1. the reaction Al(CH3CH(CH2)CH3)2(Me-amd)* → Al(CH3CH(CH2)CH3)2* + Me-amd* on Al/Co-terminated CoAl(110), Me-amd: N,N'-dimethylacetamidinate: r2SCAN+rVV10//rev-vdW-DF2 (remark: the same calculation in rev-vdW-DF2 missed its lab check; the program warned about an electronic state; the slab's lower magnetic state isn't used) transition-state energy relative to the adsorbed reactant 0.12 eV
2. H$_{2}$O(a) → OH(a) + H(a) step on the C49-TiSi$_{2}$(021) slab terminated by Si (bulk cell with a < c < b): RPBE//rev-vdW-DF2 (remark: the surface itself rearranges) transition-state energy relative to the adsorbed reactant 0.40 eV, E$_{TS}$ − E(gas-phase reactant) 0.40 eV
3. CH$_{2}$C(O)CHC(C)O* dissociation into CH$_{2}$C(O)CHCO* and C* on Ru(0001): rev-vdW-DF2 (remark: this method missed its lab check) transition-state energy relative to the adsorbed reactant 0.82 eV
4. elementary step SiCl$_{4}$* → SiCl$_{3}$* + Cl* on NiSi(111) (Ni/Si termination, Si precoverage 2.6 nm⁻²), 1.16 nm² surface supercell: optB88-vdW//rev-vdW-DF2 (remark: the same calculation in rev-vdW-DF2 missed its lab check on clean surfaces' barriers) transition-state energy relative to the adsorbed reactant 0.65 eV, E$_{TS}$ − E(gas-phase reactant) 0.11 eV
5. loss of I from the adsorbed amidinate complex Al(Me-amd)I to form Al(Me-amd)* + I* on NiAl(110) with a mixed Al–Ni top layer, Me-amd: N,N'-dimethylacetamidinate: rev-vdW-DF2 (remark: this method missed its lab check; the saddle has no imaginary mode on a rigid slab) transition-state energy relative to the adsorbed reactant 0.17 eV
6. the reaction MoH2(EtCp)2* → MoH(EtCp)2* + H* on Mo(110): rev-vdW-DF2 (remark: this method missed its lab check; it probably has a faster way to split) transition-state energy relative to the adsorbed reactant 0.16 eV, E$_{TS}$ − E(gas-phase reactant) -4.62 eV
7. HCl* dissociation to Cl* and H* on the Al-terminated θ-CuAl$_{2}$(001) surface: rev-vdW-DF2 (remark: this method missed its lab check) transition-state energy relative to the adsorbed reactant 0.06 eV, E$_{TS}$ − E(gas-phase reactant) -0.17 eV
8. decomposition of chemisorbed or physisorbed Al(CH$_{3}$)$_{2}$Br to surface-bound Al(CH$_{3}$)$_{2}$ and Br on Al/Sc-terminated Al$_{3}$Sc(111): RPBE//rev-vdW-DF2 (remark: the saddle is mainly another motion than the bond's breaking) transition-state energy relative to the adsorbed reactant 0.22 eV, E$_{TS}$ − E(gas-phase reactant) -0.39 eV